{"compound": "O adsorbed on clean Al(111), coverage 21.8 nm⁻²", "system": "removal of one surface atom as Al(g), 0.83 nm² slab cell", "method": "r2SCAN+rVV10", "remark": "not checked against measurements; a rebuilt layer, which a real surface needn't reach; an upper bound", "removal energy (at the easiest site found, with any ligands taken from the surface) [eV]": 6.23}
{"compound": "4H-SiC(0001), with one H on each top Si atom, after replacing 12.2 H per nm² by F", "system": "removal of one surface atom as SiF(g), 0.98 nm² slab cell", "method": "HSE06//r2SCAN+rVV10", "remark": "not checked against measurements; a rebuilt layer, which a real surface needn't reach; an upper bound; on the hexagonally stacked one of this polytype's two terraces", "removal energy (at the easiest site found, with any ligands taken from the surface) [eV]": 9.46}
{"compound": "hydroxylated MgO(111) surface (13.1 bridging OH per nm²) after substitution of 13.1 OH per nm² with Cl", "system": "removal of one surface atom as MgCl2(g), 0.92 nm² slab cell", "method": "RPBE//r2SCAN+rVV10", "remark": "not checked against measurements; a rebuilt layer, which a real surface needn't reach; an upper bound", "removal energy (at the easiest site found, with any ligands taken from the surface) [eV]": 1.98}
{"compound": "I adsorbed on clean Cu(111), coverage 9.1 nm⁻²", "system": "removal of one surface atom as CuI2(g), 0.66 nm² slab cell", "method": "RPBE//r2SCAN+rVV10", "remark": "not checked against measurements; a rebuilt layer, which a real surface needn't reach; an upper bound", "removal energy (at the easiest site found, with any ligands taken from the surface) [eV]": 0.04}
{"compound": "initially bare rutile TiO2(110), after replacing 3.5 O per nm² by 2 Cl each", "system": "removal of one surface atom as TiCl4(g), 1.15 nm² cell", "method": "r2SCAN+rVV10", "remark": "not checked against measurements; an upper bound; sensitive to the slab's thickness", "removal energy (at the easiest site found, with any ligands taken from the surface) [eV]": 3.35}
{"compound": "Br-substituted hydroxylated α-Al2O3(0001), initially 15.3 bridging OH per nm², with 10.2 per nm² of them replaced by Br", "system": "removal of one surface atom as AlBr3(g), 1.37 nm² slab cell", "method": "r2SCAN+rVV10", "remark": "not checked against measurements; a rebuilt layer, which a real surface needn't reach; an upper bound", "removal energy (at the easiest site found, with any ligands taken from the surface) [eV]": 1.18}
{"compound": "Ge(111) with one H on every top Ge atom after H→I exchange of 7.2 per nm²", "system": "removal of one surface atom as GeI(g), 1.25 nm² slab cell", "method": "RPBE//r2SCAN+rVV10", "remark": "not checked against measurements; an upper bound", "removal energy (at the easiest site found, with any ligands taken from the surface) [eV]": 1.88}
{"compound": "I-adsorbed NiAl(110) (θ = 4.3 I/nm², initially adsorbate-free surface)", "system": "removal of one surface atom as NiI2(g), 0.92 nm² slab cell", "method": "RPBE//r2SCAN+rVV10", "remark": "not checked against measurements; an upper bound", "removal energy (at the easiest site found, with any ligands taken from the surface) [eV]": 3.61}